{"formula": "amorphous In-Ga-Zn-O (In:Ga:Zn = 1:2:1)", "case": "O atom (neighbours Ga at 1.85 Å (which has 5 O), Ga at 1.87 Å (5 O), In at 2.11 Å (6 O)), pristine, quenched model 7, 1 eV broadening, energies calibrated against the measured ZnO peak", "xc": "r2SCAN with a full core hole", "remark": "such values missed their lab check; a learned potential made the glass", "rising-edge energy at 0.25 Mb in the O K-edge absorption spectrum [eV]": 532.65, "O K-edge XAS centroid (528–548 eV) [eV]": 539.04, "1st peak energy in O K-XANES (of 3 peaks) [eV]": 534.4, "position of the 2nd of 3 oxygen K-edge absorption peaks [eV]": 538.1, "O K-edge XANES peak position (peak 3 of 3) [eV]": 540.9}
{"formula": "single Si adatom on Si(100)-(2×1), with one Cl on each dimer atom", "xc": "PBEsol", "remark": "the same calculation in r2SCAN+rVV10 missed its lab check on barriers; the adatom is metastable, as it's lower once it enters or rearranges the surface; it may sink or react before it hops", "hopping diffusion barrier E_hop along the lowest-barrier direction [eV]": 0.548, "activation energy for adatom hopping in the second easiest direction [eV]": 1.632}
{"formula": "gaseous WCp2H2", "case": "name: bis(cyclopentadienyl)dihydridotungsten", "xc": "G0W0@ωB97X-D3(BJ)//ωB97X-D3(BJ)", "remark": "not checked against measurements", "negative of the energy of occupied level 13 relative to vacuum, counted from the highest, degenerate levels grouped [eV]": 22.6, "negative of the energy of occupied level 14 relative to vacuum, counted from the highest, degenerate levels grouped [eV]": 27.1}
{"formula": "surface reaction SiHCl3* → SiHCl2* + Cl* on the silicon-terminated (111) face of C54-phase TiSi2 at an initial C6H6 coverage of 1.7 per nm²", "case": "lateral cell area: 1.82 nm²", "xc": "optB88-vdW//rev-vdW-DF2", "remark": "not checked against measurements; an adsorbed state may be short-lived", "reaction energy at infinite separation of the adsorbed species [eV]": -0.64}
{"formula": "Co solute at the fcc Ir Σ3 (112)[1-10] STGB", "case": "occupying Ir lattice sites, 2.76 solutes per nm²", "xc": "r2SCAN", "minimum Co-Ir internuclear distance [Å]": 2.65, "Bader partial charge on the Co solute [e]": 0.63, "expansion normal to the boundary relative to the clean boundary [Å]": -0.05}
{"formula": "amorphous HfAl2O5 network", "case": "reaction Hf-O + NH3 → Hf-NH2 + H-O of one molecule with one Hf-O bond, at one 1.95 Å bond picked for a low transition state, with the attacked Hf bonded to 6 O, and the leaving O to 1 Al and 1 Hf at an angle of 161° to the bond, in the product", "xc": "r2SCAN+rVV10", "remark": "a learned potential made the glass; other bonds change too; the attacked bond doesn't fully break", "Hf–O distance (attacked atom to leaving atom) [Å]": 2.23, "r(Hf_attacked–N_molecule) [Å]": 2.27, "distance between the N of the molecule and the transferred H [Å]": 2.20, "d(O_leaving–H_transferred) [Å]": 0.97}
{"formula": "[MoO(HPO4)(H2O)4] (solvent: water)", "case": "octahedral, singlet, ligand bound by 1 phosphoryl O, protonated at phosphoryl O; ligand, in any protonation state: phosphate", "xc": "B3LYP-D4/C-PCM with 12 explicit outer waters", "mean length of the Mo–O bonds to the ligand's phosphoryl donors [Å]": 2.096, "average Mo=O bond length [Å]": 1.679, "Mo–water bond distance (avg.) [Å]": 2.214, "count of donated hydrogen bonds to outer-sphere water": 7, "number of H-bonds accepted from outer-shell waters": 7}
{"formula": "amorphous Al2O3 surface bearing 7.2 OH groups per nm²", "case": "reaction O-H* + InMe3 → O-InMe2* + CH4 (first ligand exchange), lateral cell area of 1.11 nm²", "xc": "RPBE//r2SCAN+rVV10", "remark": "r2SCAN+rVV10 missed its lab check on barriers; one patch of a glass that a learned potential made", "energy barrier measured from the adsorbed state [eV]": 0.58, "ETS − E(separated reactants) [eV]": 0.43, "Eb,rev referenced to the adsorbed products [eV]": 1.60}
{"formula": "the reaction MoOCl3* → MoCl3* + O* on Mo(110) precovered with 10.7 O per nm²", "case": "1.12 nm² cell", "xc": "harmonic transition-state theory on RPBE//rev-vdW-DF2", "remark": "the layer has a lower arrangement that the search missed; the barrier may be far too high, as the path may not begin at the reactant's lowest pose; the layer rearranges into a higher form than its reference, and a lower one may exist; only an estimate, as no saddle converged; may be too fast, as any rise to the separated fragments isn't counted", "log10 of the reactive sticking coefficient at 300 °C, neglecting site blocking by the layer": -17.8}
{"formula": "ZnO", "case": "Mg-on-Zn substitution complexed with a Li-on-Zn substitution (MgZn–LiZn), charge 0, spin 1/2, about Cs symmetry, nucleus: Mg with 4 O at 1.93 to 1.97 Å, part of the defect, 3.28 Å from the atom with the most spin", "xc": "HSE06", "²⁵Mg NQCC [MHz]": -3.48, "EFG asymmetry (Vxx − Vyy)/Vzz": 0.34, "∫(ρ↑ − ρ↓) dV over the atom's Voronoi cell [electrons]": -0.001}
{"formula": "amorphous InGaZnO4", "case": "O atom (bonded to 1 In, 2 Ga and 1 Zn; to 1 In, 1 Ga and 2 Zn without the defect; 3.99 Å from the defect) at an O vacancy (charge +2; the missing O was bonded to 1 In and 2 Zn; nearest metals Zn at 2.0 Å, In at 2.2 Å, Zn at 2.4 Å, Ga at 2.7 Å and Ga at 2.7 Å)", "xc": "LAK on r2SCAN geometries", "remark": "such values missed their lab check; a learned potential made the glass", "¹⁷O NMR quadrupolar coupling parameter C_Q [MHz]": 1.99}
{"formula": "a-InZnO (In:Zn = 1:2)", "case": "O atom (bonded to 4 Zn; 3.55 Å from the defect) at interstitial H (charge -1; as a hydroxyl; nearest metals Zn at 2.5 Å, Zn at 2.7 Å, In at 2.8 Å, Zn at 2.8 Å and In at 3.1 Å)", "xc": "LAK on r2SCAN geometries", "remark": "such values missed their lab check; a learned potential made the glass; it may ionize in a larger cell; metals trap two of the electrons, and in HSE06 such forms are almost never as stable as charge +1; includes a lasting rearrangement of the glass", "¹⁷O NMR quadrupolar coupling parameter C_Q [MHz]": -1.52}
{"formula": "polar orthorhombic (Pca21) ZrO2 with Er on 6.25% of the cation sites and compensating vacancies on 1.56% of the O sites", "case": "clamped to the polar phase's (001) plane at +2% biaxial strain, in its own lowest orientation, one quasi-random Zr30Er2O63 cell", "xc": "HSE06 on r2SCAN+rVV10 geometries", "remark": "not checked against measurements", "relative energy with respect to the ferroelectric Pca2_1 film [meV per formula unit]": -14.7}
{"formula": "α-quartz SiO2", "case": "Zr-on-Si substitution complexed with an Al-on-Si substitution (ZrSi–AlSi), charge 0, spin 1/2, about C1 symmetry, nucleus: Si with 4 O at 1.60 to 1.62 Å, 3.46 Å from the atom with the most spin", "xc": "r2SCAN on HSE06 geometries", "remark": "HSE06, which gave the structure, may spread the hole too far; the isotropic part lacks core polarization", "²⁹Si isotropic hf coupling (Axx + Ayy + Azz)/3 [MHz]": 14.5, "anisotropic ²⁹Si hyperfine constant b (A∥ = a + 2b) [MHz]": -0.70}
{"formula": "freestanding rutile-type TiO2 (P42/mnm) nanosheet with (101) faces and a thickness of 2 cation layers", "case": "without adsorbed species", "xc": "r2SCAN+rVV10", "remark": "not checked against measurements; it may have no barrier to the lower form; only metastable", "relative energy (vs. this slab's lowest-energy structure found) [meV per cation]": 109}
{"formula": "GaN(0001) at θ(Cl) = 0.75 ML with respect to top-layer Ga", "case": "etch step *GaCl + *N + HF(g) + H2O(g) → *GaCl-F + *N-H + H2O(g), where F is shared with Ga and Ga (HF splitting its H-F bond over GaCl and N, with H2O as the proton's relay), initial first coordination shell of one N: four Ga neighbors at 1.93, 1.94, 1.95, 1.98 Å, in-plane cell area 1.05 nm²", "xc": "r2SCAN+rVV10", "remark": "other bonds change too; the polar slab has an unscreened field", "zero-point energy correction to the co-adsorption energy of the reactant pair before reaction [eV]": 0.17}
{"formula": "Ta(CH3)3(NH3)Cl2* → Ta(CH3)3(NH2)Cl2* + H* on the N-terminated ε-TaN(10-11) surface", "xc": "harmonic transition-state theory on rev-vdW-DF2", "remark": "this method missed its lab check on barriers; a bond is so stretched that an adsorbate may be little more than its pieces; a pose with a barely broken bond is lower; the barrier may be far too high, as the path may not begin at the reactant's lowest pose; only an estimate, as no saddle converged; further bonds break past the saddle", "300 °C reverse rate constant per site at unit coverages, log10(k/s⁻¹)": -2.6}
{"formula": "shorted FeCAP made of (001)-oriented Pca21 Hf0.5Zr0.5O2 and Mo(110) electrodes", "case": "thickness 8 cation planes, ordered alloy, bcc Mo electrodes strained onto the film, abrupt single-domain, P with respect to cubic fluorite, top interface with its first electrode layer replaced by W, P directed toward the top", "xc": "LDA on r2SCAN+rVV10 geometries", "remark": "not checked against measurements", "ΔSBH_n (top interface, relative to unmodified) [eV]": 0.47}
{"formula": "(0001) GaN capped with Al2O3", "case": "O vacancy with added 2 H (charge +2; 0.9 Å into the amorphous Al2O3 from the interface at the Ga face (0001) of GaN; nearest its centre are H at 1.0 Å, H at 1.8 Å and Al at 1.8 Å) in a stack", "xc": "PBEsol on HSE06 geometries", "remark": "atoms' shifts narrowly missed their lab check; one small model of the interface; the glass has partly ordered", "defect-induced initial-state N 1s core-level shift for one atom 2.6 Å from the defect center [eV]": 0.75, "defect-induced initial-state Ga 2p core-level shift for one atom 2.8 Å from the defect center [eV]": 1.07, "defect-induced initial-state O 1s core-level shift for one atom 2.8 Å from the defect center [eV]": 0.92, "defect-induced initial-state O 1s core-level shift for one atom 3.0 Å from the defect center [eV]": 0.86, "defect-induced initial-state O 1s core-level shift for one atom 3.1 Å from the defect center [eV]": 1.02, "defect-induced initial-state O 1s core-level shift for one atom 3.4 Å from the defect center [eV]": 1.12}
{"formula": "lithium-doped CdTe (F-43m) with a dopant concentration of 9.0×10²⁰ atoms/cm³ (6.25% of the cadmium replaced)", "case": "periodically repeated neutral impurity, at the pure host's r2SCAN+rVV10 lattice constants, SOC not included", "xc": "TASK on r2SCAN geometries", "remark": "the same calculation in HSE06 missed its lab check", "optical band gap widening of the undoped host with the same number of holes in the rigid-band model [eV]": 0.362, "optical mass m_opt of the pristine host in the rigid-band approximation (RBA) at equivalent hole doping [m0]": 0.640, "unscreened intraband plasma energy ħω_p of the dopant-free host with the Fermi level rigidly shifted to the same hole density [eV]": 1.39}
{"formula": "amorphous In-Ga-Zn-O (In:Ga:Zn = 1:3:6)", "case": "O atom (bonded to 1 Ga and 2 Zn; to 1 Ga and 3 Zn without the defect; 3.24 Å from the defect) at an O vacancy (charge +2; the missing O was bonded to 4 Zn; nearest metals Zn at 2.4 Å, Zn at 2.8 Å, Zn at 3.0 Å, Zn at 3.1 Å and Ga at 3.6 Å)", "xc": "r2SCAN", "remark": "not checked against measurements; a learned potential made the glass; includes a lasting rearrangement of the glass; without the cell's charged background, about 0.2 eV higher per unit of positive charge; with the core hole its sign may differ", "initial-state O 1s binding energy relative to the average for oxygen in the defect-free film [eV]": 0.60, "initial-state O 1s core-level shift (CLS) from the same atom's binding energy in the pristine structure [eV]": -0.13}
{"formula": "the reaction Rh(acac)(CO)2* + O* → Rh(CH3C(O)CHC(CH2)O)(CO)2* + OH* on Rh(211) precovered with 7.9 O per nm²", "case": "1.78 nm² cell, acac: acetylacetonate", "xc": "optB88-vdW//rev-vdW-DF2", "remark": "the same calculation in rev-vdW-DF2 missed its lab check on clean surfaces' barriers; the barrier may be too high, as the path starts above the reactants' lowest state; the layer rearranges into a higher form than its reference, and a lower one may exist; it binds differently on the clean surface; the clean surface's cell may differ in width", "TS energy shift, covered minus clean surface, gas-referenced [eV]": 3.43}
{"formula": "the reaction SiCH3* + H* → CH4* + Si* on Si-terminated HfSi(210) (axes b < c < a)", "xc": "rev-vdW-DF2", "remark": "this method missed its lab check; a lower path, on which other bonds change too, may exist", "transition-state energy relative to the separately adsorbed reactants [eV]": 1.97}
{"formula": "the gas-phase ligand exchange MoO2F2 + BCl3 → MoO2ClF + BCl2F", "xc": "PBE0-D3(BJ)//ωB97X-D3(BJ)", "remark": "not checked against measurements", "ΔH‡ (298 K, singlet path, vs. separated reactants) [kJ mol⁻¹]": 14.2}